Calculated properties

The model's 81 C atoms bonded to four Si in the 4H-SiC in a stack of SiO2 on the polar faces of 4H-SiC (model 3) was studied in PBEsol on HSE06 geometries (remark: atoms' shifts narrowly missed their lab check; one small model of the interface), where its mean initial-state C 1s binding-energy shift (relative to the mean line inside the 4H-SiC) equals -0.01 eV, its lowest initial-state C 1s binding-energy shift (relative to the mean line inside the 4H-SiC) equals -0.77 eV and its highest initial-state C 1s binding-energy shift (relative to the mean line inside the 4H-SiC) equals 0.37 eV.
Within r²SCAN with semicore states, an In atom (bonded to 6 O at 2.07 to 2.42 Å) in amorphous InGaZnO4 quenched at 3 K/ps (defect-free, quenched sample 4) (remark: such values missed their lab check, which had only other elements; a learned potential made the glass) is found to have a quadrupole coupling C_Q of ¹¹⁵In of -281 MHz.
a vacuum-separated Hf0.5Zr0.5O2 (011) slab containing 8 cation planes and constructed from the non-centrosymmetric orthorhombic structure (space group Pca2_1) (polar axis c, Hf and Zr in alternate planes, with 1 × (NH2⁻ added on the positive face and H⁺ added on the negative face) per 37 Å² cell) was studied in r²SCAN+rVV10 (remark: not checked against measurements; sensitive to the arrangement of H; the k-mesh can miss a band edge), where its electron affinity (from the bulk band edge, polarization's positive face) equals 2.51 eV and its electron affinity (from the bulk band edge, polarization's negative face) equals 1.58 eV.
HF-modified AlN(0001) (8.0 HF adsorbed per nm², top Al initially 75% NH2-capped and 25% NH3-capped) (1.00 nm² cell) was studied in HSE06//r²SCAN+rVV10 (remark: the polar slab has an unscreened field), where its highest occupied level of the slab's upper half (relative to vacuum) equals -6.34 eV.
the gas-phase ion-pair formation e⁻ + SeCl(NEtMe) → Se(NEtMe)⁺ + Cl⁻ + e⁻ was studied in CCSD(T)//ωB97X-D3(BJ) (remark: not checked against measurements), where its thermochemical threshold energy at 0 K equals 6.50 eV.
Within ωB97M-V//ωB97X-D3(BJ), gaseous i-C3F7OCH3 (name: heptafluoroisopropyl methyl ether) is found to have a O 2p share of the orbital emptied by vertical ionization of 59 %, a C 2p share of the orbital emptied by vertical ionization of 13 %, a H 1s share of the orbital emptied by vertical ionization of 11 %, a F 2p share of the orbital emptied by vertical ionization of 11 % and a root-mean-square radius of the orbital emptied by vertical ionization of 1.6 Å.
Within r²SCAN+rVV10, the etch step *HfF4 + HF(g) → *HfF4-F + H (on 1 O) (HF splitting its H-F bond) on amorphous HfO2 with 6.7 F per nm² (at a site where one Hf atom starts bonded to O at 1.96, O at 2.03, O at 2.03, F at 2.16, F at 2.18, F at 2.25, F at 2.43 Å, 1.19 nm² cell) (remark: one patch of a glass that a learned potential made; one site of one small amorphous model; the saddle covers only a later part of the step; the surface is metastable, as it has a lower form) is found to have a Hf-F distance at the transition state (a bond that the reaction forms) of 2.89 Å, a F-H distance at the transition state (a bond that the reaction breaks) of 1.51 Å and a lower bound on the transition state's imaginary frequency of 80 cm-1.
ZnO in the B4 (wurtzite) structure (stress-free) was studied in r²SCAN+rVV10, where its static permittivity perpendicular to c (at fixed strain) equals 8.72 and its static permittivity along c (at fixed strain) equals 9.52.
the gas-phase atomization of ReF to Re + F was studied in CCSD(T)//ωB97X-D3(BJ) (remark: not checked against measurements; includes a large, rough spin-orbit shift; a ground state's spin is unsure), where its bond dissociation energy at 0 K equals 4.31 eV.
Within r2SCAN, an In atom (bonded to 5 O; 3.33 Å from the defect) at interstitial H (charge -1; as H on metal; nearest metals In at 1.9 Å, In at 2.0 Å, Ga at 3.2 Å, Ga at 3.3 Å and In at 3.3 Å) in amorphous indium gallium zinc oxide with an atomic ratio of In:Ga:Zn = 2:1:1 (remark: such values missed their lab check, which had only other elements; a learned potential made the glass; usually not the lowest form at this charge) is found to have a quadrupole coupling C_Q of ¹¹⁵In of -73 MHz and a field-gradient asymmetry η of 0.89.
Within DD-r²SCAN, Si replacing La in A-type La2O3 (in its lowest form at each charge) (remark: not checked against measurements) is found to have a relaxation volume (charge -1, Fermi level at the valence band top) of 4.2 Å³, a relaxation volume (charge -1, Fermi level at the conduction band bottom) of 3.7 Å³, a slope of the formation energy with tensile biaxial strain in the (001) plane (charge -1, Fermi level at the valence band top) of -32 meV/%, a slope of the formation energy with tensile strain under uniaxial stress along [100] (charge -1, Fermi level at the valence band top, minimum over orientations) of -7 meV/% and a slope of the formation energy with tensile strain under uniaxial stress along [100] (charge -1, Fermi level at the valence band top, maximum over orientations) of -5 meV/%.
Within HSE06, substitutional F on the O site in amorphous In-Ga-O (In:Ga = 3:1) (mean over sites) (remark: a learned potential made the glass; not checked against measurements; some sites trap no further electrons; some of its traps are shallow in r2SCAN, and may ionise in a larger cell) is found to have a transition level below conduction band (+1/-1) of -1.30 eV.
Within HSE06-D3//r²SCAN+rVV10, SiH3(NiPr2) adsorbed on α-cristobalite SiO2(101) with 4.9 single silanols per nm² (coverage 0.61 per nm², intact) (remark: the same calculation in r2SCAN+rVV10 missed its lab check) is found to have an adsorption energy (negative if bound) of -0.82 eV.
the gas-phase reaction Si(OCH3)3(CH2CH2CH3) + Si(CH3)(OSiH3)3 → Si(CH3)(OCH3)2(CH2CH2CH3) + Si(OCH3)(OSiH3)3 (second reactant: a molecular model of a methyl; surface modeled: a low-k organosilicate) was studied in transition-state theory with Eckart tunneling on ωB97M-V//ωB97X-D3(BJ) (remark: not checked against measurements), where its log10 of the reaction probability per collision (100 °C, high-pressure limit) equals -38.1, its log10 of the reaction probability per collision (200 °C, high-pressure limit) equals -32.0, its log10 of the reaction probability per collision (300 °C, high-pressure limit) equals -28.0 and its log10 of the reaction probability per collision (400 °C, high-pressure limit) equals -25.1.
Within DD-PBE0 on HSE06 geometries, interstitial C in β-Si3N4 (space group P63/m) (charge +1, spin 1/2, about C1 symmetry, nucleus: Si with 4 N at 1.70 to 1.74 Å, 2.42 Å from the atom with the most spin) (remark: the isotropic part lacks core polarization) is found to have an isotropic ²⁹Si hyperfine coupling a of -62.9 MHz and an axial ²⁹Si hyperfine coupling b (A∥ = a + 2b) of -3.63 MHz.
the gas-phase reaction Si(NHEt)(OMe)3 → SiH(OMe)3 + HN=CHMe was studied in transition-state theory on PBE0-D3(BJ) (remark: not checked against measurements), where its log10 of the high-pressure rate constant in s⁻¹ (200 °C) equals -21.6, its log10 of the high-pressure rate constant in s⁻¹ (300 °C) equals -15.5 and its log10 of the high-pressure rate constant in s⁻¹ (400 °C) equals -11.3.